First-principles data

crystal	case	theory	remark	log10 of the reaction probability per collision from the gas (300 °C, if the layer doesn't block it)
reaction MoH2(EtCp)2* → MoH(EtCp)2* + H* on Mo(110) precovered with 9.1 H per nm²	surface cell area 1.75 nm²	harmonic transition-state theory on RPBE//rev-vdW-DF2	may be too fast, as any rise to the separated fragments isn't counted	0.0
reaction Ru(cymene)(chd)* → Ru(cymene)* + chd* on Ru(10-15) precovered with 0.6 cymene per nm²	1.69 nm² cell, chd: 1,3-cyclohexadiene, cymene: p-cymene	harmonic transition-state theory on RPBE//rev-vdW-DF2	the barrier may be far too high, as the path may not begin at the reactant's lowest pose; the layer rearranges into a higher form than its reference, and a lower one may exist; close to its periodic image, so may depend on the cell's size; the search may have missed a lower arrangement of the layer; may be too fast, as any rise to the separated fragments isn't counted	-6.9